DFT results

## W$_3$MoSe$_8$ (space group P$\bar{6}$m2), under uniaxial strain of +0.75% in the [1$\bar{1}$00] direction
rev-vdW-DF2 results
average strain perpendicular to the loading direction: -0.151 %

## PdCo$_2$ (space group I4/mcm)
GGA-PBEsol results
atomic volume: 13.1 Å3/atom

## TiSi$_3$O$_8$ (space group P3)
revPBE results
remark: doubtful: it includes the strain energy of another functional's geometry
formation enthalpy: -2.74 eV/atom

## BST50 (BaSrTi$_2$O$_6$) (space group P4/mmm), (001) in-plane biaxial strain of -1.5%
rigid-ion Morse (force field) results
atomic volume: 12.3 Å3/atom

## rutile-type ruthenium(IV) oxide, under uniaxial strain of -0.5% in the [001] direction
GFN1-xTB (tight binding) results
lowest ω$_{opt}$(Γ) (< 0 if imaginary): 160.2 1/cm

## Li3Fe4SnO8 (space group P-1)
PBE+U results
formation enthalpy: -1.86 eV/atom

## Zn4Sn2SiGeO12 (space group R3)
RPBE results
remark: doubtful: it includes the strain energy of another functional's geometry
formation enthalpy: -1.44 eV/atom

## FeCoPdNi (space group Pmmm), under uniaxial strain of +3% in the [010] direction, other dimensions fixed
r2SCAN meta-GGA results
D(E) averaged from about 0.2 eV below to about 0.2 eV above E$_F$: 0.475 states/eV per atom
Fermi velocity averaged over the Fermi surface: 4.646 10⁵ m/s
spin polarization near the Fermi level: -39.24 %
max. atomic spin moment m$_s$: 3.153 μ_B